DFT results

Q: What does rev-vdW-DF2 give for CH3CHCH adsorbed on Ru(0001)?
A: The net adsorbate charge (Bader partitioning of the electron density) is -0.41 e, the work-function difference between the surface with and without the adsorbate, one adsorbate per 1.02 nm² is -0.51 eV and the maximum harmonic vibrational wavenumber of the adsorbate is 3006 cm-1.

Q: What does r2SCAN+rVV10 give for GaEt3 adsorbed on bare Mo(110) (coverage 0.89 per nm², intact) (remark: at best metastable, as a reacted form is lower in r2SCAN+rVV10)?
A: The Bader net charge on the adsorbed molecule or its fragments is -0.58 e and the ΔWF on adsorption is -0.86 eV.